Within PBEsol, Ti5Si [R32, no. 155] (under an applied pressure of 2.5 GPa) is found to have a V/N of 15.4 Å³ per atom.
Within SevenNet-0 (machine-learned potential), MgGa2O4 [Pnma] is found to have a V/N of 9.8 Å³ per atom.